First-principles data

transition-state theory on HSE06-D3(BJ)//r²SCAN+rVV10 with a CCSD(T) cluster correction run on α-cristobalite SiO2(101) surface with 4.9 single silanol groups/nm², reaction O-H* + POCl3 → O-POCl2* + HCl (first ligand exchange), 1.63 nm² supercell (remark: r2SCAN+rVV10 missed its lab check on barriers) finished: lg(r/s⁻¹) per vacant site for reaction from the gas phase at 100 °C and 1 Torr = -13.9, lg(r/s⁻¹) per vacant site for reaction from the gas phase at 200 °C and 1 Torr = -11.0, lg(r/s⁻¹) per vacant site for reaction from the gas phase at 300 °C and 1 Torr = -9.1, lg(r/s⁻¹) per vacant site for reaction from the gas phase at 400 °C and 1 Torr = -7.7, log10 k for the surface reaction of the adsorbed reactant (k in s⁻¹, 100 °C) = -11.2, log10 k for the surface reaction of the adsorbed reactant (k in s⁻¹, 200 °C) = -6.4